- (010)-oriented orthorhombic Al5 Co2 Ni2 Ru1 surface [Amm2], film thickness 8.0 Å: vdW-DF2 (remark: doubtful: it includes the strain energy of another functional's geometry) surface energy 1.44 J/m²
- (001)-oriented orthorhombic B1 Ba1 Pd4 surface [Pnma], film thickness 6.0 Å: r²SCAN+SOC (remark: doubtful: it includes the strain energy of another functional's geometry) surface energy 0.98 J/m²
- (11-20)-oriented hexagonal Ca1 Ga1 Pt1 surface [P-6m2], film thickness 4.3 Å: DFT-PBEsol surface energy 1.02 J/m²
- (11-20)-oriented rhombohedral Cu1 Ga4 Ir2 Sr1 surface [R-3m], film thickness 4.2 Å: vdW-DF-cx (remark: doubtful: it includes the strain energy of another functional's geometry) surface energy 1.29 J/m²
- (100)-oriented tetragonal Ga1 Hf1 V1 surface [P4/nmm], film thickness 9.2 Å: DFT-HSE06 (remark: doubtful: it includes the strain energy of another functional's geometry) surface energy 2.38 J/m²
- (110)-oriented orthorhombic Pd1 Sc1 surface [Cmcm], film thickness 9.4 Å: DFT-PBEsol surface energy 1.56 J/m²
- CaMg5Ag2 [Immm], (100) surface, 5.4 Å film: PET-OMat-S (machine-learned potential) surface energy 0.68 J/m²
- (010)-oriented monoclinic Cu1 In1 Mg1 Te3 surface [Cm], film thickness 4.4 Å: DFT-r2SCAN surface energy 0.29 J/m²
- (010)-oriented monoclinic Mg1 Pb3 S3 Se1 surface [Cm], film thickness 4.1 Å: DFT-HSE06 surface energy 0.17 J/m²
- (10-10)-oriented trigonal Ca2 Cd1 O3 surface [P-3m1], film thickness 8.8 Å: rSCAN (remark: doubtful: it includes the strain energy of another functional's geometry) surface energy 1.98 J/m²
- Mg2B [C2/m], (100) surface, 10.8 Å film: PET-OMAD-S (machine-learned potential) surface energy 1.14 J/m²
- (010)-oriented monoclinic Hg1 Na1 Se1 surface [C2/m], film thickness 5.4 Å: HSE12 (remark: doubtful: it includes the strain energy of another functional's geometry) surface energy 0.19 J/m²
- (001)-oriented tetragonal Ca1 Ni4 Sn6 surface [I-42m], film thickness 9.4 Å: MACE-MPA-0 (machine-learned potential) surface energy 0.58 J/m²
- Cr2Al3 [P4132], (001) surface, 6.5 Å film: DFT-r2SCAN (remark: doubtful: it includes the strain energy of another functional's geometry) surface energy 1.41 J/m²
- (100)-oriented tetragonal P1 Sc1 Sr1 surface [P4/nmm], film thickness 4.2 Å: DFT-HSE06 (remark: doubtful: it includes the strain energy of another functional's geometry) surface energy 0.73 J/m²
- (110)-oriented cubic Cu1 Mg1 Pd2 surface [Fm-3m], film thickness 4.3 Å: DFT-r2SCAN surface energy 1.39 J/m²
- (100)-oriented tetragonal Fe1 Pt2 Ta1 surface [I4/mmm], film thickness 3.8 Å: EAM (force field) surface energy 2.48 J/m²
- Ti2TaAl3 [Cmmm], (010) surface, 11.9 Å film: DFT-HSE06 (remark: doubtful: it includes the strain energy of another functional's geometry) surface energy 1.76 J/m²
- (110)-oriented tetragonal Ag1 Au2 Zn1 surface [P4/mmm], film thickness 6.3 Å: DFT-PBEsol surface energy 1.07 J/m²
- (10-10)-oriented rhombohedral Al2 Ga1 Ni4 Y1 surface [R-3m], film thickness 4.6 Å: DFT-PBEsol surface energy 1.70 J/m²
- (100)-oriented tetragonal As2 Ga1 In1 surface [P-4m2], film thickness 6.2 Å: HISS (remark: doubtful: it includes the strain energy of another functional's geometry) surface energy 0.71 J/m²
- (010)-oriented orthorhombic Ir2 Ni1 surface [Immm], film thickness 12.9 Å: optB88-vdW (remark: doubtful: it includes the strain energy of another functional's geometry) surface energy 3.08 J/m²
- (11-20)-oriented trigonal Br6 Cd1 Cs1 Sc1 surface [P312], film thickness 3.5 Å: DFT-PBEsol surface energy 0.12 J/m²
- In3Se2S2 [C2/m], (110) surface, 14.8 Å film: r²SCAN+rVV10 surface energy 0.54 J/m²